Simulation summary

1. hexagonal Ni6ZnSn in P-6m2, silver-for-nickel substitution (site 2 of 2), substitution level 1/18: PBEsol+DMFT highest long-lived on-site d-electron moment in the paramagnetic (PM) phase 0.171 μ_B, largest instantaneous d-electron local moment 0.990 μ_B
2. orthorhombic Zr2Nb2BiSb in Cmcm: DFT (r2SCAN) avg. distance from Bi to its 9 NNs 2.978 angstrom
3. rhombohedral CsLaTe2 in R-3m, neutral cesium vacancy, vs. pure elements, 28 atoms/cell: TM (remark: doubtful: it includes the strain energy of another functional's geometry) defect formation energy 3.21 eV
4. gamma titanium aluminide, chromium-for-titanium substitution, substitution level 1/16: DFT (r2SCAN) N(E) within ~0.4 eV of EF 0.783 states/eV per atom